Simulation summary

- free-standing (001) slab of monoclinic (P21/c) HfO2 with 6 cation layers, at -1.5% biaxial strain, bare: HSE06 on r2SCAN+rVV10 geometries (remark: not checked against measurements) surface energy (mean of both faces, relative to the equally strained crystal) 1.54 J m⁻², ΔE vs. unstrained bulk m-phase (P21/c) 432.9 meV per cation, parent-crystal energy at the film's strain, referenced to the bulk monoclinic P21/c phase at zero strain 21.8 meV per cation, magnitude of the vacuum-level step across the film 0.00 eV
- freestanding (001)-oriented ZrO2 thin film 6 cation layers thick, cut from the ferroelectric orthorhombic Pca2_1 phase, polar axis c, with 3 H2O taken up on each face and 1 × (H⁺ taken off on the positive face and H⁺ added on the negative face) per 27 Å² cell: PBEsol on r2SCAN+rVV10 geometries (remark: not checked against measurements) surface energy (mean of both faces, relative to the crystal and free H2O at 0 K) -0.64 J m⁻², E_rel w.r.t. monoclinic P21/c bulk and H2O(g) at 0 K -125.3 meV per cation, ΔE_bulk of the parent phase relative to the m-phase (P21/c) 52.3 meV per cation
- free-standing (110) slab of monoclinic (P21/c) Hf0.5Zr0.5O2 with 8 cation layers, Hf and Zr in alternate planes, with 2 × (O replaced by 2 F) on each face per 38 Å² cell: r2SCAN on r2SCAN+rVV10 geometries (remark: not checked against measurements) surface energy (mean of both faces, relative to the crystal and free HF and H2O at 0 K) -0.40 J m⁻², formation energy relative to bulk monoclinic P21/c and gas-phase HF and H2O at 0 K -118.4 meV per cation, ΔE_bulk of the parent phase relative to the m-phase (P21/c) 0.3 meV per cation, energy of the exchange reaction between the bare film and HF, evolving H2O, per O replaced by 2 F (negative if exothermic) -2.353 eV, magnitude of the vacuum-level step across the film 0.07 eV
- WSi2, (2 1 -1) free surface, C11b structure, unreconstructed, vicinal to (110), third lowest-energy edge termination in PBEsol at midway chemical potentials, whose least coordinated atom is W with 5 neighbours, with 1 fewer Si atom per period than the crystal and its terraces would have: LDA on rescaled PBEsol geometries (remark: not checked against measurements) surface energy (chemical potentials midway between the pure elements' limits) 3.56 J m⁻²
- (011)-oriented NiSi surface [Pnma, orthorhombic], outer planes as cut: Si2/Si2/Ni2/Ni2 at depths of 0.0/1.0/1.7/2.1 Å, axes: 5.2 × 3.4 × 5.6 Å: RPBE//rev-vdW-DF2 (remark: not checked against measurements; the surface reconstructs far from this termination) surface energy (at mid-range chemical potentials) 1.50 J m⁻²